Computed values

According to r²SCAN, ScNi<sub>3</sub>Si<sub>2</sub> [P6/mmm] has a main component V<sub>zz</sub> of the EFG tensor at Sc of 0.83 ×10²¹ V/m², a (V<sub>xx</sub> − V<sub>yy</sub>)/V<sub>zz</sub> at the Sc site of 0.00, an absolute value of eQV_zz/h at the scandium nucleus of 4.43 MHz, a highest ν<sub>NQR</sub>(Sc) of 0.950 MHz, a main component V<sub>zz</sub> of the EFG tensor at Ni of -1.00 ×10²¹ V/m² and a (V<sub>xx</sub> − V<sub>yy</sub>)/V<sub>zz</sub> at the Ni site of 0.78.